Task: estimate the r2SCAN meta-GGA result for NiSbSe (space group Pmn21) (on the lattice of CuSbSe).
Answer: mean distance to the nearest neighbour 2.578 Å and mean distance from the Ni site to its 6 nearest neighbours 2.591 Å

Q: What does r2SCAN meta-GGA give for intermetallic Mo5W (space group P4/mmm) (lattice fixed to that of Ta5W)?
A: The mean distance to the nearest neighbour is 2.838 Å and the mean distance from the Mo site to its first shell of neighbours is 2.942 Å.

Task: estimate the r2SCAN meta-GGA result for Ag2MgSbS4 (space group I-42m) (lattice fixed to that of MgCu2SbS4).
Answer: mean distance to the nearest neighbour 2.371 Å and mean distance from the Ag site to its 4 nearest neighbours 2.411 Å

Q: What does r2SCAN meta-GGA give for intermetallic LiHfPdGa (space group F-43m) (lattice fixed to that of LiTiPdGa)?
A: The mean distance to the nearest neighbour is 2.640 Å and the mean distance from the Hf site to its 8 nearest neighbours is 2.640 Å.

Task: estimate the r2SCAN meta-GGA result for Sn4Si3C (space group P3m1) (+2.25% (0001) biaxial strain, out-of-plane dimension fixed).
Answer: mean distance to the nearest neighbour 2.425 Å, shortest distance from C to its first shell of neighbours 2.227 Å and longest distance from C to its first shell of neighbours 2.483 Å

Q: What does DFT (PBEsol) give for Ba2PBr (space group R-3m) (lattice fixed to that of Ba2PCl)?
A: The mean distance to the nearest neighbour is 3.187 Å and the mean distance from the Br site to its 6 nearest neighbours is 3.377 Å.

Task: estimate the r2SCAN meta-GGA result for Lu2AsBi (space group R-3m) (on the lattice of La2AsBi).
Answer: mean distance to the nearest neighbour 3.170 Å and mean distance from the Lu site to its 6 nearest neighbours 3.216 Å

Task: estimate the r2SCAN meta-GGA result for Al2Ga3PAs4 (space group R3m) (lattice fixed to that of In3Al2PAs4).
Answer: mean distance to the nearest neighbour 2.536 Å and mean distance from the Ga site to its 4 nearest neighbours 2.548 Å

Task: estimate the r2SCAN meta-GGA result for MgAs2 (magnesium arsenide) (space group I4122) (under +1.8% shear between [110] and [001]).
Answer: mean distance to the nearest neighbour 2.526 Å, shortest distance from Mg to its first shell of neighbours 2.655 Å and longest distance from Mg to its first shell of neighbours 2.678 Å

Q: What does r2SCAN meta-GGA give for intermetallic Mo2W5 (space group R-3m) (lattice fixed to that of Ti2W5)?
A: The mean distance to the nearest neighbour is 2.732 Å and the mean distance from the Mo site to its 14 nearest neighbours is 2.922 Å.

Task: estimate the r²SCAN+D3(BJ) result for Hf3PtSe8 (space group P-3m1) (+1.6% biaxial strain in the (0001) plane, other dimensions held).
Answer: mean distance to the nearest neighbour 2.641 Å, shortest distance from Pt to its first shell of neighbours 2.530 Å and longest distance from Pt to its first shell of neighbours 2.530 Å

Q: What does DFT (PBEsol) give for Ti2Zr3WC3 (space group P3m1) (on the lattice of Ti2Ta3WC3)?
A: The mean distance to the nearest neighbour is 2.132 Å and the mean distance from the Zr site to its 3 nearest neighbours is 2.203 Å.